{"compound": "a-InGaZnO4 obtained at a quenching rate of 3 K ps⁻¹", "system": "O atom (neighbours Ga at 1.81 Å (which has 3 O), Zn at 1.96 Å (4 O), In at 2.20 Å (5 O); 1.99 Å from the defect) at an O vacancy (charge +1; the missing O was bonded to 3 Ga; nearest metals Ga at 1.8 Å, Ga at 2.0 Å, Ga at 2.4 Å, Ga at 2.8 Å and Zn at 3.4 Å)", "method": "LAK on r²SCAN geometries", "remark": "not checked against measurements; a learned potential made the glass; this form is never the stable one in HSE06", "¹⁷O a_iso [MHz]": -32.9, "principal ¹⁷O hyperfine coupling constant of smallest magnitude [MHz]": -18.0, "intermediate-magnitude ¹⁷O A-tensor principal component [MHz]": -18.7, "principal ¹⁷O HFCC (largest in magnitude) [MHz]": -62.0}
{"compound": "gallium zinc oxide (amorphous, 5 Ga per 1 Zn)", "system": "O atom (neighbours Ga at 1.89 Å (which has 3 O), Ga at 1.95 Å (4 O), Ga at 1.97 Å (6 O), Zn at 2.04 Å (4 O); 2.46 Å from the defect) at an O vacancy (charge +1; the missing O was bonded to 3 Ga and 1 Zn; nearest metals Ga at 1.7 Å, Ga at 2.1 Å, Ga at 2.1 Å, Zn at 2.7 Å and Ga at 3.5 Å)", "method": "LAK on r²SCAN geometries", "remark": "not checked against measurements; a learned potential made the glass; this form is never the stable one in HSE06", "¹⁷O a_iso [MHz]": -57.2, "principal ¹⁷O hyperfine coupling constant of smallest magnitude [MHz]": -46.9, "intermediate-magnitude ¹⁷O A-tensor principal component [MHz]": -47.3, "principal ¹⁷O HFCC (largest in magnitude) [MHz]": -77.5}
{"compound": "gallium zinc oxide (amorphous, 1 Ga per 5 Zn)", "system": "O atom (neighbours Zn at 1.95 Å (which has 4 O), Zn at 1.97 Å (4 O), Zn at 1.99 Å (3 O), Zn at 2.04 Å (4 O); 3.16 Å from the defect) at an O vacancy (charge +1; the missing O was bonded to 1 Ga and 2 Zn; nearest metals Zn at 1.7 Å, Zn at 1.8 Å, Ga at 2.5 Å, Zn at 2.7 Å and Zn at 2.8 Å)", "method": "HSE06 on r²SCAN geometries", "remark": "not checked against measurements; a learned potential made the glass; this form is never the stable one in HSE06", "¹⁷O a_iso [MHz]": -34.1, "principal ¹⁷O hyperfine coupling constant of smallest magnitude [MHz]": -23.9, "intermediate-magnitude ¹⁷O A-tensor principal component [MHz]": -24.3, "principal ¹⁷O HFCC (largest in magnitude) [MHz]": -54.2}
{"compound": "amorphous oxide with a metal composition of In:Ga:Zn = 4:1:1", "system": "O atom (neighbours In at 2.12 Å (which has 5 O), In at 2.17 Å (6 O), In at 2.23 Å (5 O), In at 2.24 Å (6 O); 2.74 Å from the defect) at an O vacancy (charge +1; the missing O was bonded to 4 In; nearest metals In at 2.2 Å, In at 2.2 Å, In at 2.3 Å, In at 2.7 Å and In at 3.8 Å)", "method": "r2SCAN meta-GGA", "remark": "not checked against measurements; a learned potential made the glass; it may ionize in a larger cell; this form is never the stable one in HSE06", "¹⁷O a_iso [MHz]": -86.0, "principal ¹⁷O hyperfine coupling constant of smallest magnitude [MHz]": -76.0, "intermediate-magnitude ¹⁷O A-tensor principal component [MHz]": -77.0, "principal ¹⁷O HFCC (largest in magnitude) [MHz]": -105}